r2SCAN+rVV10 predicts that the TiN/o-Hf₀.₅Zr₀.₅O₂/TiN stack in short circuit ((001)-oriented Pca2_1 film, Ti-terminated (111) electrodes) (8 cation planes thick, ordered alloy, rock-salt TiN strained to fit the film, abrupt single-domain model, polarization counted from cubic fluorite, with Y in place of all the outermost cations and 1/2 O removed for each outermost cation at its top interface, polarized away from the top interface, at the interface that the polarization points toward) (remark: not checked against measurements; the film became distorted at an interface; the film reconstructed here) has an areal density of contacts from the film's O to the electrode's Ti of 22.7 per nm², a shortest length of contacts from the film's O to the electrode's Ti of 2.08 Å, a mean length of contacts from the film's O to the electrode's Ti of 2.18 Å, an areal density of contacts from the film's Hf to the electrode's Ti of 12.6 per nm², a shortest length of contacts from the film's Hf to the electrode's Ti of 2.87 Å and a mean length of contacts from the film's Hf to the electrode's Ti of 3.28 Å.